{"formula": "V3SbO9", "sg": "Cc, No. 9", "xc": "r2SCAN meta-GGA", "calculated smallest valence-to-conduction band separation at the same k-point [eV]": 2.17, "calculated Eg (with SOC) [eV]": 2.14}
{"formula": "NbOI2Cl", "sg": "C2, No. 5", "xc": "HSE06 hybrid DFT", "calculated smallest valence-to-conduction band separation at the same k-point [eV]": 1.88, "calculated Eg (with SOC) [eV]": 1.72, "calculated smallest same-k valence-to-conduction gap with SOC [eV]": 1.74}
{"formula": "Rb2Ag2SnTe4", "sg": "Fmm2", "xc": "HSE06 hybrid DFT", "calculated smallest valence-to-conduction band separation at the same k-point [eV]": 1.11, "calculated Eg (with SOC) [eV]": 1.07, "calculated smallest same-k valence-to-conduction gap with SOC [eV]": 1.11}
{"formula": "MoSb4O12", "sg": "I4/mmm, No. 139", "xc": "HSE06 hybrid DFT", "calculated smallest valence-to-conduction band separation at the same k-point [eV]": 2.63}
{"formula": "SnPb2Cl8", "sg": "C2/m, No. 12", "xc": "HSE06 hybrid DFT", "calculated smallest valence-to-conduction band separation at the same k-point [eV]": 3.45, "calculated Eg (with SOC) [eV]": 3.32, "calculated smallest same-k valence-to-conduction gap with SOC [eV]": 3.32}
{"formula": "KPF6", "sg": "Fm-3m, No. 225", "xc": "r2SCAN meta-GGA", "calculated smallest valence-to-conduction band separation at the same k-point [eV]": 8.27}
{"formula": "DyBr3", "sg": "C2/m, No. 12", "xc": "r2SCAN+rVV10", "remark": "4f levels left out", "calculated smallest valence-to-conduction band separation at the same k-point [eV]": 4.17}
{"formula": "C16H12N2S4", "sg": "P-1, No. 2", "xc": "HSE06 hybrid DFT", "calculated smallest valence-to-conduction band separation at the same k-point [eV]": 3.55, "calculated Eg (with SOC) [eV]": 3.50}